{"formula": "cupric oxide", "sg": "P42/mmc", "case": "-2.4% [001] uniaxial strain", "xc": "HSE06", "density of states within about 0.2 eV of the Fermi level [states/eV per atom]": 0.367, "mean Fermi velocity [10⁵ m/s]": 4.114}